Calculated properties

Compound; Symmetry; System; Theory; Remark; Result
iron rhodium silicide Fe3RhSi4; R3; -; r2SCAN; doubtful; "elastic constant C44 101.9 GPa; Poisson's ratio (Hill average) 0.350; longitudinal speed of sound in a polycrystal 6.596 km/s; transverse speed of sound in a polycrystal 3.169 km/s; elastic Debye temperature 470.1 K"
FeCo3Ni3; P63/m; -; MACE-MPA-0 (machine-learned potential); -; "elastic constant C44 74.13 GPa; Poisson's ratio (Hill average) 0.299; longitudinal speed of sound in a polycrystal 6.056 km/s; transverse speed of sound in a polycrystal 3.242 km/s; elastic Debye temperature 483.6 K"
ScHf3C2O2; P3m1; -; MACE-MPA-0 (machine-learned potential); -; "elastic constant C44 21.13 GPa; Poisson's ratio (Hill average) 0.343"
Hf5Zn2Al; I4/mmm; on the lattice of Ti5Zn2Al; PET-MAD-S 1.6 (machine-learned potential); -; "elastic constant C44 118.5 GPa; Poisson's ratio (Hill average) 0.326; longitudinal speed of sound in a polycrystal 4.685 km/s; transverse speed of sound in a polycrystal 2.379 km/s; elastic Debye temperature 315.4 K"
SrHgS2O8; R-3; -; SevenNet-l3i5 (machine-learned potential); -; "elastic constant C44 6.50 GPa; Poisson's ratio (Hill average) 0.395; longitudinal speed of sound in a polycrystal 3.658 km/s; transverse speed of sound in a polycrystal 1.526 km/s; elastic Debye temperature 215.7 K"
intermetallic Mn2FeNi9; P-3m1; -; PET-OMat-S (machine-learned potential); -; "elastic constant C44 79.63 GPa; Poisson's ratio (Hill average) 0.284; longitudinal speed of sound in a polycrystal 5.962 km/s; transverse speed of sound in a polycrystal 3.276 km/s; elastic Debye temperature 486.1 K"
Hf4CN; I-4m2; -; MACE-MPA-0 (machine-learned potential); -; "elastic constant C44 94.22 GPa; Poisson's ratio (Hill average) 0.274; longitudinal speed of sound in a polycrystal 4.754 km/s; transverse speed of sound in a polycrystal 2.653 km/s; elastic Debye temperature 349.8 K"
calcium cerium palladium arsenide CaCePd2As2; P-3m1; -; PET-OMat-S (machine-learned potential); -; "elastic constant C44 26.78 GPa; Poisson's ratio (Hill average) 0.325; longitudinal speed of sound in a polycrystal 4.112 km/s; transverse speed of sound in a polycrystal 2.095 km/s; elastic Debye temperature 252.4 K"
ordered In0.75Al0.25Sb0.5As0.5; P3m1; -; PET-MAD-S 1.6 (machine-learned potential); -; "elastic constant C44 20.26 GPa; Poisson's ratio (Hill average) 0.294; Vickers hardness (empirical estimate) 3.689 GPa; longitudinal speed of sound in a polycrystal 3.992 km/s; transverse speed of sound in a polycrystal 2.156 km/s; elastic Debye temperature 230.1 K"
Cd3Zn3Se5Te; P3m1; -; PET-MAD-S 1.6 (machine-learned potential); -; "elastic constant C44 16.76 GPa; Poisson's ratio (Hill average) 0.326; longitudinal speed of sound in a polycrystal 3.763 km/s; transverse speed of sound in a polycrystal 1.913 km/s; elastic Debye temperature 213.6 K"
intermetallic YTiPt6; P4/mmm; -; MACE-MPA-0 (machine-learned potential); -; "elastic constant C44 101.8 GPa; Poisson's ratio (Hill average) 0.321; longitudinal speed of sound in a polycrystal 4.505 km/s; transverse speed of sound in a polycrystal 2.312 km/s; elastic Debye temperature 302.6 K"
Mo2W5; R-3m; on the lattice of Ta2W5; PET-MAD-S 1.6 (machine-learned potential); -; "elastic constant C44 107.3 GPa; Poisson's ratio (Hill average) 0.285; longitudinal speed of sound in a polycrystal 4.625 km/s; transverse speed of sound in a polycrystal 2.534 km/s; elastic Debye temperature 330.7 K"